Zn$_3$Hg$_2$Se$_2$Te$_3$ in R3m by DFT-HSE06 -> E$_f$ -0.5 eV atom⁻¹
Rb2KTa3O9 in P3m1 by DFT (LDA) -> E$_f$ -3.0 eV atom⁻¹
YNi2CuGa4 in R-3m by DFT (LDA) (remark: doubtful: it includes the strain energy of another functional's geometry) -> E$_f$ -0.4 eV atom⁻¹
Cu3Sc2InO6 in C2/m by DFT-PBEsol -> E$_f$ -2.0 eV atom⁻¹
Zn$_3$Pd$_2$Sc in P6/mmm by DFT-HSE06 -> E$_f$ -0.7 eV atom⁻¹
SiBiTe$_3$ in P$\bar{3}$1m by DFT-r2SCAN (remark: doubtful: it includes the strain energy of another functional's geometry) -> E$_f$ -0.2 eV atom⁻¹
Nb2Mo3S7Se3 in Cm, sheet, 1 layer by HSE06+D3(BJ) (remark: doubtful: it includes the strain energy of another functional's geometry) -> E$_f$ -0.9 eV atom⁻¹
La3Al3Ga2SnO14 in P321 by DFT-PBEsol -> E$_f$ -2.9 eV atom⁻¹